{"compound": "TlNaS (thallium sodium sulfide)", "space_group": "P4/nmm", "method": "vdW-DF3-opt2", "electron effective mass [m_e]": 0.26}
{"compound": "SrCa2Te3", "space_group": "P-3m1", "method": "PBEsol+SOC", "electron effective mass [m_e]": 0.35}
{"compound": "CsRbV2N4", "space_group": "F-43m", "method": "vdW-DF3-opt2", "electron effective mass [m_e]": 0.22}
{"compound": "Cs2Na2HgP2 (cesium sodium mercury phosphide)", "space_group": "R-3m", "method": "BLYP+D3(BJ)", "electron effective mass [m_e]": 0.34}
{"compound": "TlCdRhBr6", "space_group": "P312", "method": "rMS-RPBEl", "electron effective mass [m_e]": 1.06}
{"compound": "ordered CsGaSe0.5Te1.5", "space_group": "C2", "method": "r2SCAN+D3(BJ)+SOC", "electron effective mass [m_e]": 0.47}
{"compound": "MgSnP2O8", "space_group": "C2/m", "method": "DFT-PBEsol", "electron effective mass [m_e]": 0.55}
{"compound": "InGaAlN3", "space_group": "Cm", "method": "vdW-DF-cx", "electron effective mass [m_e]": 0.16}
{"compound": "Y2Sc3In2N7 (yttrium scandium indium nitride)", "space_group": "R3m", "method": "DFT-r2SCAN", "electron effective mass [m_e]": 0.50}
{"compound": "CaSrMgMoO6", "space_group": "F-43m", "method": "DFT-PBEsol", "electron effective mass [m_e]": 1.00}
{"compound": "P2Te2S", "space_group": "R-3m", "method": "rVV10", "electron effective mass [m_e]": 0.09}
{"compound": "ZnBe4S2Se3", "space_group": "Imm2", "method": "DFT-r2SCAN", "electron effective mass [m_e]": 0.44}